First-principles data

With GGA-PBE, we obtain for a (0001)-cut slab of TaSi2 (tantalum disilicide) (about 11 Å thick, with Nb for the outermost Ta) a mean distance to the nearest neighbour of 2.585 Å, a height between the outermost atoms of 8.911 Å and a distance from a replaced site to the nearest atom of the rest of the film of 2.549 Å.
With GGA-PBE, we obtain for the (11-20) surface of hcp copper (5.1 Å film) a mean distance to the nearest neighbour of 2.480 Å, a distance between the film's outermost nuclei of 3.644 Å and a shortest distance between two atoms of 2.480 Å.
With PBE+D3(BJ), we obtain for a nanosheet of rhombohedral NaBiAsBr in R3m, rhombohedral (1 layer) a mean distance to the nearest neighbour of 2.726 Å, a height between the outermost atoms of 4.805 Å and a lattice constant a of 4.206 Å.
Calculations on the (100) surface of orthorhombic GaAlN2 in Pmn2_1, orthorhombic (7.9 Å film) with GGA-PBE yield a mean distance to the nearest neighbour of 1.868 Å, a distance between the film's outermost nuclei of 6.446 Å and a shortest distance between two atoms of 1.795 Å.
With GGA-PBE, we obtain for the (010) surface of monoclinic Cd3SSeTe in Cm, monoclinic (8.8 Å film) a mean distance to the nearest neighbour of 2.595 Å, a distance between the film's outermost nuclei of 7.475 Å and a shortest distance between two atoms of 2.500 Å.
Calculations on the (11-20) surface of trigonal InGaSb2 in P3m1, trigonal (8.9 Å film) with GGA-PBEsol yield a mean distance to the nearest neighbour of 2.682 Å, a distance between the film's outermost nuclei of 7.539 Å and a shortest distance between two atoms of 2.616 Å.
With GGA-PBEsol, we obtain for the (0001) surface of ilmenite-type zinc metastannate in R-3, rhombohedral (4.7 Å film) a mean distance to the nearest neighbour of 1.928 Å, a distance between the film's outermost nuclei of 2.792 Å and a shortest distance between two atoms of 1.893 Å.
With GGA-PBE, we obtain for a (110)-cut slab of CoFe (about 10 Å thick, with Ti for the outermost Fe) a mean distance to the nearest neighbour of 2.428 Å, a height between the outermost atoms of 8.501 Å and a distance from a replaced site to the nearest atom of the rest of the film of 2.490 Å.
With GGA-PBEsol, we obtain for a (110)-cut slab of TiFe (about 8 Å thick, with Co for the outermost Fe) a mean distance to the nearest neighbour of 2.454 Å, a height between the outermost atoms of 6.305 Å and a distance from a replaced site to the nearest atom of the rest of the film of 2.376 Å.
Calculations on the (001) surface of lautite (CuAsS) (8.2 Å film) with GGA-PBE yield a mean distance to the nearest neighbour of 2.223 Å, a distance between the film's outermost nuclei of 7.029 Å and a shortest distance between two atoms of 2.147 Å.
With GGA-PBEsol, we obtain for the (11-20) surface of WC-type molybdenum mononitride (10.0 Å film) a mean distance to the nearest neighbour of 2.117 Å, a distance between the film's outermost nuclei of 8.404 Å and a shortest distance between two atoms of 2.061 Å.
Calculations on the (101) surface of tetragonal Ta2Si (ditantalum silicide) in I4/mcm, tetragonal (3.9 Å film) with GGA-PBE yield a mean distance to the nearest neighbour of 2.595 Å, a distance between the film's outermost nuclei of 2.413 Å and a shortest distance between two atoms of 2.520 Å.
With GGA-PBEsol, we obtain for the (110) surface of GaVS4 in Cmcm (11.3 Å film) a mean distance to the nearest neighbour of 2.148 Å, a distance between the film's outermost nuclei of 9.912 Å and a shortest distance between two atoms of 2.042 Å.
With GGA-PBEsol, we obtain for the (0001) surface of beta-tin nitride (8.6 Å film) a mean distance to the nearest neighbour of 2.012 Å, a distance between the film's outermost nuclei of 7.636 Å and a shortest distance between two atoms of 1.956 Å.
Calculations on the (110) surface of WMoSi4 in Cmme (3.9 Å film) with GGA-PBEsol yield a mean distance to the nearest neighbour of 2.400 Å, a distance between the film's outermost nuclei of 3.879 Å and a shortest distance between two atoms of 2.342 Å.
With GGA-PBEsol, we obtain for the (100) surface of orthorhombic InGaAs2 in Pmn2_1, orthorhombic (6.2 Å film) a mean distance to the nearest neighbour of 2.494 Å, a distance between the film's outermost nuclei of 4.801 Å and a shortest distance between two atoms of 2.425 Å.